DFT results

[HSE06 on r²SCAN geometries] a-InGaZnO4 cooled at a rate of 270 × 10¹² K/s, Zn atom (bonded to 3 O; to 4 O without the defect; 1.77 Å from the defect) at an O vacancy (charge 0; the missing O was bonded to 1 In and 2 Zn; nearest metals Zn at 1.4 Å, In at 1.7 Å, Zn at 1.8 Å, In at 3.2 Å and Zn at 3.5 Å) (remark: such values missed their lab check; a learned potential made the glass; the structure isn't a minimum in HSE06): QCC C_Q for Zn-67 = -32.4 MHz